DFT results

Within PW91, the indium vanadium carbide InVC$_2$ [#160] (remark: doubtful: it includes the strain energy of another functional's geometry) is found to have a formation energy from the elements of 0.60 eV/atom.